amorphous Zr83Sc17 oxide by r2SCAN+rVV10 (remark: a learned potential made the glass) -> mass density ρ_m 5.238 g/cm^3, elastic modulus 141 GPa, average cation coordination 6.42, average nearest-neighbor bond length 2.127 Å, ΔE_form -3.68 eV/atom
glassy Si17.9Al14.3Ti3.6O64.3 by r2SCAN (remark: a learned potential made the glass) -> ε(0) 6.53
glassy germanium-tellurium-selenium (49 at.% Ge, 33 at.% Te and 18 at.% Se) by r2SCAN+rVV10 (remark: a learned potential made the glass) -> mass density ρ_m 5.272 g/cm^3, elastic modulus 29.6 GPa, average coordination number 3.01, average nearest-neighbor bond length 2.634 Å, ΔE_form 0.00218 eV/atom
amorphous Zn50In38Sn12 oxide by r2SCAN+rVV10 (remark: a learned potential made the glass) -> mass density ρ_m 6.244 g/cm^3, elastic modulus 107 GPa, average cation coordination 4.94, average nearest-neighbor bond length 2.070 Å, ΔE_form -1.67 eV/atom
glassy germanium-antimony-tellurium-selenium (44 at.% Ge, 6 at.% Sb, 29 at.% Te and 21 at.% Se) by r2SCAN with HSE06's shift (remark: a learned potential made the glass) -> refractive index at a wavelength of 1550 nm 4.474
glassy Si22.7Sr9.7P3.6O64 by r2SCAN (remark: a learned potential made the glass) -> ε(0) 6.60
amorphous Hf50Si50 oxynitride with 50% N by r2SCAN (remark: a learned potential made the glass) -> ε(0) 14.5
amorphous Ge10Te51Se39 by r2SCAN with HSE06's shift (remark: a learned potential made the glass) -> refractive index at a wavelength of 1550 nm 3.953
amorphous Si63Al25Ca12 oxynitride with 36% N by r2SCAN+rVV10 (remark: a learned potential made the glass) -> mass density ρ_m 2.843 g/cm^3, elastic modulus 131 GPa, average cation coordination 4.33, average nearest-neighbor bond length 1.853 Å, ΔE_form -2.34 eV/atom
amorphous Ge30Sb25Te45 by r2SCAN with HSE06's shift (remark: a learned potential made the glass) -> refractive index at a wavelength of 1550 nm 5.096
glassy Si31Mg11.5O25.9N31.7 by r2SCAN with HSE06's shift (remark: a learned potential made the glass) -> calculated optical gap E_opt from Tauc extrapolation 4.93 eV, refractive index at a wavelength of 633 nm 1.822
glassy germanium-arsenic-selenium (35 at.% Ge, 35 at.% As and 30 at.% Se) by r2SCAN+rVV10 (remark: a learned potential made the glass) -> mass density ρ_m 4.806 g/cm^3, elastic modulus 35.3 GPa, average coordination number 3.06, average nearest-neighbor bond length 2.462 Å, ΔE_form -0.0258 eV/atom
glassy B3C7 (ρ = 2.504 g/cm³) by r2SCAN+rVV10 (remark: a learned potential made the glass) -> elastic modulus 356 GPa, average coordination number 3.56, average nearest-neighbor bond length 1.553 Å, ΔE_form 0.468 eV/atom, hydrostatic pressure 0.80 GPa
amorphous Si18Se82 by r2SCAN with HSE06's shift (remark: a learned potential made the glass; this method failed a lab check: Tauc gap, between like materials) -> calculated optical gap E_opt from Tauc extrapolation 1.68 eV
amorphous Ta69Si31 oxide by r2SCAN (remark: a learned potential made the glass) -> ε(0) 13.0
amorphous As17Si11.5Se71.5 by r2SCAN+D3 (remark: a learned potential made the glass) -> energy of formation per atom -0.135 eV/atom